With optB88-vdW//r2SCAN+rVV10, we obtain for the reaction O-[C3H9Si]* + HfCp2Cl2 → O-Hf(C5H5)2Cl* + [C3H9Si]Cl (HfCp2Cl2 = dichlorobis(cyclopentadienyl)hafnium) at a full inhibitor layer of (dimethylamino)trimethylsilane (bound by SiMe3(NMe2) + H* → SiC3H9* + C2H7N; 2.8 per nm²) on amorphous SiO2 with 4.1 OH/nm² (1.45 nm² surface unit cell) (remark: not checked against measurements; a higher saddle may lie on the way; one patch of a glass that a learned potential made; the slab has a lower form) an ETS relative to the separated reactants of 1.87 eV and an activation energy Ea referenced to the adsorbed state of 2.72 eV.

With rev-vdW-DF2//r2SCAN+rVV10, we obtain for the reaction O-H* + Hf(NMe2)4 → O-Hf(NMe2)3* + HNMe2 (Hf(NMe2)4 = tetrakis(dimethylamido)hafnium) on hydroxylated monoclinic ZrO2(-111), with 4.5 bridging OH per nm² (1.33 nm² cell) (remark: r2SCAN+rVV10 missed its lab check on barriers) an ETS relative to the separated reactants of -1.88 eV.